| Crystal | System | Functional | Remark | Shortest O-In bond length between adsorbate and surface [Å] | Length of the shortest O-H···F H-bond, measured from the adsorbate H atom to the acceptor [Å] | Largest Δr(O–H) upon adsorption [Å] | Largest Δr(C–O) upon adsorption [Å] | Largest Δr(C–H) upon adsorption [Å] |
|---|---|---|---|---|---|---|---|---|
| HCOOH* on bixbyite In$_2$O$_3$(111) fluorinated with 3.4 bridging F per nm² | non-dissociative adsorption, θ = 0.56 nm⁻² | r²SCAN+rVV10 | at best metastable, as a reacted form is lower in r2SCAN+rVV10; a bond of the surface opens | 2.26 | 1.41 | 0.064 | -0.059 | -0.003 |